At the rVV10 level, orthorhombic Al3VO4Cl4 (Fmm2) (using the Sc3VO4Cl4 cell parameters) shows a lowest optical phonon at the zone centre (negative if imaginary) of -46.09 cm⁻¹.

According to r²SCAN, Na2KPdCl5F (Cm) has a lowest optical phonon at the zone centre (negative if imaginary) of -38.38 cm⁻¹.

According to r²SCAN, chalcopyrite AgAlS2 (I-42d) (at p = 0.5 GPa) has a lowest optical phonon at the zone centre (negative if imaginary) of 36.12 cm⁻¹, a mean electronic relative permittivity of 5.276, a long-wavelength refractive index (mean over directions) of 2.297 and a birefringence (extraordinary less ordinary index) of -0.077. Measurements on AgAlS2 (chalcopyrite, I-42d) at ambient pressure find a refractive index of 2.3.

According to PBEsol+D3, cubic RbMgCl3 (Pm-3m) (+1% equibiaxial strain in (110), other strain components zero) has a lowest optical phonon at the zone centre (negative if imaginary) of 78.64 cm⁻¹.

At the PET-OMat-S (machine-learned potential) level, monoclinic PbCdSn2Te4 (P2/m) ([001] axis strained uniaxially by -0.8%) shows a lowest optical phonon at the zone centre (negative if imaginary) of 12.93 cm⁻¹.

According to PBEsol+SOC, monoclinic CaAsH (P2_1/m) (using the SrAsH cell parameters) has a lowest optical phonon at the zone centre (negative if imaginary) of 68.69 cm⁻¹.

At the CAM-B3LYP level, MnBeZn2O4 (I-42m) (-2.4% uniaxial strain along [110], other dimensions held) shows a lowest optical phonon at the zone centre (negative if imaginary) of 158.7 cm⁻¹.

According to HSE06+D3, tetragonal XeBr2 (I4/mmm) has a lowest optical phonon at the zone centre (negative if imaginary) of 36.16 cm⁻¹.